Calculated properties

At the hybrid DFT (HSE06) level, a freestanding sheet of Bi2SeTe2 shows an ionization potential (IP) of 5.92 eV.
At the DFT-LDA level, the (110) surface of anatase HfO2 (I41/amd) (7.0 Å film) shows an ionization potential (IP) of 6.22 eV.
According to TPSS, the (110) surface of chalcopyrite AgGaSe2 (I-42d) (8.4 Å film) has an ionization potential (IP) of 5.72 eV.
At the HSE06@PBE level, the wurtzite GeSi (11-20) surface (11.9 Å film, hydrogen-capped) shows an ionization potential (IP) of 4.85 eV.
At the HSE06@PBE level, the Cd3S2Se (110) surface (Cmc21) (12.6 Å film) shows an ionization potential (IP) of 6.58 eV.
At the DFT (r2SCAN) level, a (001)-oriented film of dicopper sulfide (about 8 Å thick) shows an ionization potential (IP) of 4.66 eV.
According to PBE+D3, the (11-20) surface of ilmenite-type MgSnO3 (R-3) (5.2 Å film) has an ionization potential (IP) of 6.83 eV.
At the DFT (PBEsol) level, the zirconium titanate (100) surface (I-4m2) (7.8 Å film) shows an ionization potential (IP) of 6.87 eV.
According to DFT (PBE), the CdSnTe2 (11-20) surface (R-3m) (4.3 Å film) has an ionization potential (IP) of 4.83 eV.
According to DFT (PBEsol), a freestanding sheet of BiSbSe2Te (remark: doubtful) has an ionization potential (IP) of 5.56 eV.
According to DFT-LDA, the AlN4Sc3 (11-20) surface (R-3m) (6.3 Å film) has an ionization potential (IP) of 3.78 eV.
At the DFT (PBE) level, a (11-20)-oriented film of yttrium monoaluminate (about 8 Å thick (on the ordered crystal's own axes), with S for the outermost O) shows an ionization potential (IP) of 7.40 eV.
According to DFT (PBEsol), a neutral Si-on-Sn antisite (site 1 of 2) in a sheet of S8SiSn3 (24-atom cell) has an ionization potential (IP) of 6.59 eV.
According to DFT-LDA, a sheet of Ge8Te5Se3 has an ionization potential (IP) of 4.27 eV.
At the HSE06@PBE level, the lithium zinc thiophosphate (100) surface (I-4) (11.4 Å film) shows an ionization potential (IP) of 7.01 eV.
At the DFT (PBEsol) level, the β-YPS (110) surface (5.4 Å film) shows an ionization potential (IP) of 6.17 eV.